Computed values

Compound & Symmetry & Functional & Bulk modulus [GPa] \\
\hline
hexagonal InNb4B2P & P-6m2, no. 187 & DFT-r2SCAN & 173 \\
monoclinic Sc6Ge2PSe3 & C2/m, no. 12 & DFT-r2SCAN & 85 \\
tetragonal GaGe2Sb & I-42d, no. 122 & r2SCAN+rVV10 & 60 \\
orthorhombic MnCr3B4 & Pmm2, no. 25 & DFT-r2SCAN & 270 \\